{"compound": "solid Lu(C5Me5)2(allyl)", "system": "molecular crystal, space group I-4, 4 formula units per primitive cell", "method": "rev-vdW-DF2", "mean Lu–C bond distance [Å]": 2.583, "min. intermol. C-H dist. [Å]": 2.56, "shortest nonbonded C...C distance between molecules [Å]": 3.31, "shortest nonbonded H...H distance between molecules [Å]": 2.32}